DFT results

Na2HfWO6 in R-3 | HSE06 | ΔH$_{f}$ -2.6 eV atom⁻¹
K2NiF4-type K$_{2}$MgF$_{4}$ | r²SCAN | electronic contribution to the dielectric constant 1.96 | lowest optic-mode frequency ω$_{opt}$,min 117 cm-1 | highest Γ-point phonon frequency including LO–TO splitting 552 cm-1 | total bandwidth of hyperbolic dispersion 239 cm-1 | lowest IR-active phonon frequency 148 cm-1